Computed values

At the BEEF-vdW level, Cu2 Mn1 (P2_1/m) shows a N(E) within ~0.4 eV of E_F of 0.451 states/eV per atom and a maximum local spin moment of 3.224 μ_B.
According to r2SCAN+SOC, Au8 In2 Pb1 Sb4 Sn1 (Cmmm) (sheared by +1.5% between the [100] and [010] axes) has a N(E) within ~0.4 eV of E_F of 0.412 states/eV per atom.
At the DFT-r2SCAN level, Hf9 Ni11 (I4/m) shows a N(E) within ~0.4 eV of E_F of 0.610 states/eV per atom.
At the LAK level, Ir10 Ta1 Ti1 (Pmmm) shows a N(E) within ~0.4 eV of E_F of 0.687 states/eV per atom.
According to DFT-r2SCAN, Br1 Ca2 Ni1 O3 (P4/nmm) has a N(E) within ~0.4 eV of E_F of 0.200 states/eV per atom, a near-E_F spin polarization of 65.98 % and a maximum local spin moment of 0.865 μ_B.
According to DFT-r2SCAN, Hf1 Nb3 O8 (Pmmm) (uniaxial [100] strain of +2%) has a N(E) within ~0.4 eV of E_F of 0.478 states/eV per atom, an E(ε) − E(0) of 3.769 meV/atom and a uniaxial stress (tension positive) of 4.830 GPa.
According to DFT-PBEsol, Cu2 Ga4 Pd2 Y3 (Cm) (+4.5% (001) biaxial strain, out-of-plane dimension fixed) has a N(E) within ~0.4 eV of E_F of 0.628 states/eV per atom, an E(ε) − E(0) of 44.73 meV/atom and a mean in-plane normal stress in the tension-positive convention of 8.022 GPa.
According to SOGGA, Li2 Mn1 Se4 Zr1 (P2/m) (spin-restricted) has a N(E) within ~0.4 eV of E_F of 0.785 states/eV per atom.
At the DFT-PBEsol level, Al6 Co5 Ni1 (Cmmm) shows a N(E) within ~0.4 eV of E_F of 0.566 states/eV per atom.
According to DFT-PBEsol, Hf1 S4 V1 (I-4) (alternating spin-up and spin-down (101) planes) (remark: doubtful: the average over energy may be far from the value at the Fermi level itself, and can even change the other way) has a N(E) within ~0.4 eV of E_F of 0.532 states/eV per atom.
According to DFT-r2SCAN, Cu2 Sc1 Zn1 (Pm-3m) has a N(E) within ~0.4 eV of E_F of 0.476 states/eV per atom and an E − E(Fm-3m ordering) of 60.77 meV/atom.
At the LAK level, Bi2 Se6 Sn3 (P-31m) (remark: doubtful: the cell's symmetry or starting geometry may have kept it from a lower structure) shows a N(E) within ~0.4 eV of E_F of 0.086 states/eV per atom.
At the DFT-PBEsol level, Fe1 Mo6 Nb8 Ni1 (Fmmm) (at 6 GPa) shows a N(E) within ~0.4 eV of E_F of 0.764 states/eV per atom.
According to DFT (LDA), Cu2 O4 Zn1 (Fd-3m) has a N(E) within ~0.4 eV of E_F of 0.714 states/eV per atom, a near-E_F spin polarization of 4.51 % and a maximum local spin moment of 0.627 μ_B.
At the DFT-HSE06 level, Co1 Mo1 Nb1 (Cm) (Cm site ordering) shows a N(E) within ~0.4 eV of E_F of 0.662 states/eV per atom.
At the optB88-vdW level, N1 V8 (P4_2/mnm) shows a N(E) within ~0.4 eV of E_F of 1.053 states/eV per atom.
At the WC level, Ti2Ir2CoCuAl2 (P-4m2) (spins parallel) shows a N(E) within ~0.4 eV of E_F of 0.557 states/eV per atom, a near-E_F spin polarization of 21.96 % and a maximum local spin moment of 1.050 μ_B.
According to DFT-HSE06, Cd5 Fe1 Zr6 (Immm) has a N(E) within ~0.4 eV of E_F of 0.415 states/eV per atom.
According to DFT-r2SCAN, Ca2 Ge1 Nb2 Sn1 (Cmcm) (uniaxial [010] strain of -1%) has a N(E) within ~0.4 eV of E_F of 0.615 states/eV per atom, an E(ε) − E(0) of 0.669 meV/atom and a uniaxial stress (tension positive) of -0.903 GPa.
At the MVS level, In2 S6 Zr3 (C2/m) (-2.25% (010) biaxial strain) shows a N(E) within ~0.4 eV of E_F of 0.368 states/eV per atom.
At the PBEsol+SOC level, B2 C1 Zr1 (R-3m) shows a N(E) within ~0.4 eV of E_F of 0.298 states/eV per atom.
At the DFT-PBEsol level, Fe3B (I-42m) shows a N(E) within ~0.4 eV of E_F of 0.913 states/eV per atom, a near-E_F spin polarization of 2.03 % and a maximum local spin moment of 1.837 μ_B.
According to DFT-PBEsol, Ag2 Ga1 Mn1 Se4 (Ama2) has a N(E) within ~0.4 eV of E_F of 0.391 states/eV per atom, a near-E_F spin polarization of 42.70 %, a maximum local spin moment of 3.989 μ_B and an E − E(I-4 ordering) of 26.05 meV/atom.
According to DFT-PBEsol, Ge2 Si1 Sn3 (P3m1) (+1.5% (0001) biaxial strain, out-of-plane dimension fixed) has a N(E) within ~0.4 eV of E_F of 0.157 states/eV per atom, an E(ε) − E(0) of 4.372 meV/atom and a mean in-plane normal stress in the tension-positive convention of 1.701 GPa.